H interstitial in an amorphous In-Si mixed oxide (In:Si = 5:1 by moles of metal) was studied in DD-PBE0 + transition-state theory with r2SCAN prefactors (remark: a learned potential made the glass; the activation energy is too high, to judge by measurements on In-Ga-Zn oxides), where its std. dev. over samples of the defect's diffusion activation energy, q = +1, 100–400 °C equals 0.18 eV.